Simulation summary

## barium tetragermanate-type BaSi4O9 (P321), Al_{Si}, Wyckoff site 1a, (x, y, z) = (0, 0, 0), atomic chemical potentials minimizing the defect formation energy
r2SCAN with HSE06 band edges results
defect formation energy E^f for a mid-gap Fermi level: -0.50 eV

## rhombohedral yttrium oxyfluoride (R-3m), diffusion of Y-site La via Y vacancies, triply negative
r2SCAN results
barrier to migration along the (0 0 1) plane: 3.46 eV
highest TS energy among impurity hops: 3.13 eV
upper bound on the 3D migration barrier: 4.11 eV

## monoclinic zirconia, Ga_{Zr}
HSE06 results
total magnetisation (charge state 0): 1 μB
total magnetisation (charge state -1): 0 μB

## Al3La2Ge4 (Cmce), (001)-oriented surface, terminated by Al over Ge
r2SCAN results
vacuum work function: 4.00 eV

## AuIn2 (P21/m), (100) surface, ending in In over In and Au
r2SCAN results
vacuum work function: 4.04 eV

## rhombohedral lithium tantalate, Ni_{i} migration, net charge 0
r2SCAN results
remark: this method missed its lab check
hopping barrier within the (0 0 1) plane: 0.69 eV

## RuFe4Nb (F-43m), (110)-oriented surface, terminated by a half layer of Fe over NbFe2Ru
r2SCAN results
E_surf: 2.58 J/m²

## Ti5Te (Cmmm)
r2SCAN results
E_f: -0.22 eV atom⁻¹